Crystal, Symmetry, Case, Theory, Mean outward shift of the defect site's first shell of neighbours [Å], Largest shift of a host atom [Å]
monoclinic CdMnO2, "C2/m, No. 12", "neutral Cd-on-Mn antisite defect, 32-atom cell", PBE, 0.121, 0.141
trigonal ZrSiC2, "P3m1, No. 156", "neutral Si-on-Zr antisite defect (site 3 of 3), 36-atom cell", PBEsol, -0.212, 0.261